Simulation summary

Compound, Symmetry, System, Functional, Remark, Result
diamond cubic Si, Fd-3m, Sr on Si's site, DD-RSH-CAM, a charge may not be stable, E(−1/−2) - E_VBM 1.06 eV; E_CBM - E(−1/−2) 0.02 eV
O(ads) on Mo(110) predosed with O to 6.8 atoms per nm², -, cell cross-section 1.75 nm^2, RPBE//rev-vdW-DF2, the same calculation in rev-vdW-DF2 missed its lab check on clean surfaces; the clean surface's cell may differ in width, change in E_ads with respect to the pristine surface (positive = less strongly bound) 0.43 eV
third transition state in the aqueous cleavage of the Si-N bond of SiCl(OH)2-NHSiH3 (a cluster model of nitride with leftover Cl) by water (helped by H3PO4), -, "3 further explicit waters, etchant at 1 mol/L, associative path; at this point: Si-N breaks", ωB97M-V/SMD//B3LYP-D4, -, Wiberg bond index of the Si–N bond to the leaving group 0.10; IAO-derived charge of the silicon center 1.77 e; leaving N atom charge (IAO) -1.00 e
"3-atom Ag cluster on bare NiSi(010), in the setting Pnma, whose b is the shortest axis", -, "energetically lowest form found, including reactive binding to the surface", r2SCAN+rVV10, "this method missed its lab check; it reacts with the surface, and a lower structure may well be missing; the thin slab distorts; the surface is metastable, as it has a lower form", per-atom dissociation energy of the supported cluster into isolated adatoms 0.06 eV; E/atom above the bulk metal 0.00 eV; cluster binding energy per atom with respect to atoms in vacuum (> 0 if bound) 3.17 eV